tetragonal Ba2ScO3F (I4mm), T = 300 K | r2SCAN | frequency below which phonons contribute 50% of κL in 100 nm grains 76 cm⁻¹ | frequency below which phonons contribute 90% of κL in 100 nm grains 348 cm⁻¹
orthorhombic Sr2FeO3 (Immm), T = 600 K | r²SCAN+U | frequency below which phonons contribute 50% of κL in 100 nm grains 97 cm⁻¹ | frequency below which phonons contribute 90% of κL in 100 nm grains 274 cm⁻¹
triclinic CaPdVO5 (P-1), T = 300 K | r2SCAN | frequency below which phonons contribute 50% of κL in 100 nm grains 79 cm⁻¹ | frequency below which phonons contribute 90% of κL in 100 nm grains 441 cm⁻¹
rhombohedral Cu3TaSe3S (R3m), T = 300 K | r2SCAN | frequency below which phonons contribute 50% of κL in 100 nm grains 45 cm⁻¹ | frequency below which phonons contribute 90% of κL in 100 nm grains 73 cm⁻¹
tetragonal KMnBi (P4/nmm), T = 300 K | r²SCAN+rVV10 | frequency below which phonons contribute 50% of κL in 100 nm grains 38 cm⁻¹ | frequency below which phonons contribute 90% of κL in 100 nm grains 102 cm⁻¹
ullmannite-type BiIrSe, T = 300 K | r2SCAN | frequency below which phonons contribute 50% of κL in 100 nm grains 59 cm⁻¹ | frequency below which phonons contribute 90% of κL in 100 nm grains 97 cm⁻¹
triclinic CuMnO3 (P-1), T = 600 K | r²SCAN+U | frequency below which phonons contribute 50% of κL in 100 nm grains 104 cm⁻¹ | frequency below which phonons contribute 90% of κL in 100 nm grains 289 cm⁻¹
triclinic SrSi7P10 (P1), T = 600 K | r2SCAN | frequency below which phonons contribute 50% of κL in 100 nm grains 115 cm⁻¹ | frequency below which phonons contribute 90% of κL in 100 nm grains 322 cm⁻¹
monoclinic Ti3O5 (C2/m), T = 600 K | r²SCAN+U | frequency below which phonons contribute 50% of κL in 100 nm grains 115 cm⁻¹ | frequency below which phonons contribute 90% of κL in 100 nm grains 376 cm⁻¹
rhombohedral Al2S3 (R-3c), T = 600 K | r2SCAN | frequency below which phonons contribute 50% of κL in 100 nm grains 132 cm⁻¹ | frequency below which phonons contribute 90% of κL in 100 nm grains 289 cm⁻¹
monoclinic GdY15O24 (C2), T = 300 K | r2SCAN | frequency below which phonons contribute 50% of κL in 100 nm grains 75 cm⁻¹ | frequency below which phonons contribute 90% of κL in 100 nm grains 185 cm⁻¹
orthorhombic Ca5Al2Si2N8 (Pbcn), T = 300 K | r2SCAN | frequency below which phonons contribute 50% of κL in 100 nm grains 90 cm⁻¹ | frequency below which phonons contribute 90% of κL in 100 nm grains 366 cm⁻¹
6H-ZnSe, T = 300 K | r2SCAN | frequency below which phonons contribute 50% of κL in 100 nm grains 67 cm⁻¹ | frequency below which phonons contribute 90% of κL in 100 nm grains 131 cm⁻¹
monoclinic Cd2P3I (C2/c), T = 300 K | r2SCAN | frequency below which phonons contribute 50% of κL in 100 nm grains 49 cm⁻¹ | frequency below which phonons contribute 90% of κL in 100 nm grains 163 cm⁻¹
LaGaSe2 (Cm), at 300 K | r²SCAN+rVV10 | frequency below which phonons contribute 50% of κL in 100 nm grains 53 cm⁻¹ | frequency below which phonons contribute 90% of κL in 100 nm grains 113 cm⁻¹
hexagonal KZnSb (P63/mmc), T = 300 K | r²SCAN+rVV10 | frequency below which phonons contribute 50% of κL in 100 nm grains 61 cm⁻¹ | frequency below which phonons contribute 90% of κL in 100 nm grains 118 cm⁻¹
Ba2HI2F (P-4m2), at 300 K | r²SCAN+rVV10 | frequency below which phonons contribute 50% of κL in 100 nm grains 56 cm⁻¹ | frequency below which phonons contribute 90% of κL in 100 nm grains 87 cm⁻¹
trigonal BaMgVF6 (P-31c), T = 300 K | r²SCAN+U | frequency below which phonons contribute 50% of κL in 100 nm grains 49 cm⁻¹ | frequency below which phonons contribute 90% of κL in 100 nm grains 177 cm⁻¹
orthorhombic ordered BaTe0.75S0.25 (Pmmm), T = 300 K | r²SCAN+rVV10 | frequency below which phonons contribute 50% of κL in 100 nm grains 56 cm⁻¹ | frequency below which phonons contribute 90% of κL in 100 nm grains 93 cm⁻¹
hexagonal La3BeInS7 (P63), T = 600 K | r2SCAN | frequency below which phonons contribute 50% of κL in 100 nm grains 37 cm⁻¹ | frequency below which phonons contribute 90% of κL in 100 nm grains 128 cm⁻¹
monoclinic La2Ti2O7 (C2/m), T = 300 K | r2SCAN | frequency below which phonons contribute 50% of κL in 100 nm grains 69 cm⁻¹ | frequency below which phonons contribute 90% of κL in 100 nm grains 279 cm⁻¹
Ba2MnTaO6 (I4/mmm), at 600 K | r²SCAN+U | frequency below which phonons contribute 50% of κL in 100 nm grains 92 cm⁻¹ | frequency below which phonons contribute 90% of κL in 100 nm grains 335 cm⁻¹
monoclinic Zn4MnOS4 (Cm), T = 300 K | r2SCAN | frequency below which phonons contribute 50% of κL in 100 nm grains 62 cm⁻¹ | frequency below which phonons contribute 90% of κL in 100 nm grains 140 cm⁻¹
Mg2TeO5 (C2/c), at 300 K | r2SCAN | frequency below which phonons contribute 50% of κL in 100 nm grains 102 cm⁻¹ | frequency below which phonons contribute 90% of κL in 100 nm grains 296 cm⁻¹
SrMnN2 (P21/c), at 300 K | r2SCAN | frequency below which phonons contribute 50% of κL in 100 nm grains 65 cm⁻¹ | frequency below which phonons contribute 90% of κL in 100 nm grains 224 cm⁻¹
sphene (CaTiSiO5) (C2/c), T = 300 K | r2SCAN | frequency below which phonons contribute 50% of κL in 100 nm grains 149 cm⁻¹ | frequency below which phonons contribute 90% of κL in 100 nm grains 496 cm⁻¹
rhombohedral Na6WO6 (R-3), T = 600 K | r2SCAN | frequency below which phonons contribute 50% of κL in 100 nm grains 72 cm⁻¹ | frequency below which phonons contribute 90% of κL in 100 nm grains 257 cm⁻¹
trigonal Mn3B7O13F boracite, T = 600 K | r²SCAN+U | frequency below which phonons contribute 50% of κL in 100 nm grains 85 cm⁻¹ | frequency below which phonons contribute 90% of κL in 100 nm grains 471 cm⁻¹
monoclinic In2Ti2O7 (C2/m), T = 300 K | r2SCAN | frequency below which phonons contribute 50% of κL in 100 nm grains 72 cm⁻¹ | frequency below which phonons contribute 90% of κL in 100 nm grains 271 cm⁻¹
Ti3P-type Nb3Si (P42/n), T = 300 K | r2SCAN | frequency below which phonons contribute 50% of κL in 100 nm grains 88 cm⁻¹ | frequency below which phonons contribute 90% of κL in 100 nm grains 153 cm⁻¹
monoclinic LaMnOTe2 (C2/m), T = 300 K | r2SCAN | frequency below which phonons contribute 50% of κL in 100 nm grains 55 cm⁻¹ | frequency below which phonons contribute 90% of κL in 100 nm grains 96 cm⁻¹
Heusler Ru2CrGe, T = 300 K | r2SCAN | frequency below which phonons contribute 50% of κL in 100 nm grains 159 cm⁻¹ | frequency below which phonons contribute 90% of κL in 100 nm grains 219 cm⁻¹